a shorted capacitor of polar (Pca21) Hf0.5Zr0.5O2 (001) between Si-ended CoSi2(001) electrodes, 8 cation planes thick, ordered alloy, fluorite-type CoSi2 strained to fit the film, abrupt single-domain model, polarization counted from cubic fluorite, with 1/2 N added for each outermost cation at its top interface, polarized away from the top interface by LDA on r²SCAN+rVV10 geometries (remark: not checked against measurements; the electrode is strained by up to 5.1%; includes any change in the interface's reconstruction) => energy of the N-enriched interface relative to the stoichiometric one (N2 reservoir at 0 K, no corrections) -2.01 eV per N added
a shorted capacitor of wurtzite AlN (0001) between Ru(0001) electrodes, 8 cation planes thick, hcp Ru strained to fit the film, abrupt single-domain model, with 2/3 N added for each outermost cation at its top interface, polarized toward the top interface by LDA on r²SCAN+rVV10 geometries (remark: not checked against measurements; includes any change in the interface's reconstruction) => energy of the N-enriched interface relative to the stoichiometric one (N2 reservoir at 0 K, no corrections) -1.31 eV per N added